Formula, Symmetry, Case, Theory, ΔEf [eV]
Zr8In2C3N3, P-3m1, "neutral In vacancy, 48-atom cell, from the pure elements", r2SCAN+D3(BJ), 3.25